formula & case & functional & remark & infrared intensity per cell for polarization perpendicular to the surface [km/mol] \\
\hline
α-cristobalite SiO2(101) with 4.9 single silanols per nm² & band of the O-H stretch of weakly hydrogen-bonded OH bonded to Si (the highest in wavenumber of 3 such; one mode per cell) at the reacting site after the step O-H* + HfCp2Cl2 → O-Hf(C5H5)2Cl* + HCl, 1.6 nm² cell & GGA-PBEsol & not checked against measurements; the product may have lower forms & 100 \\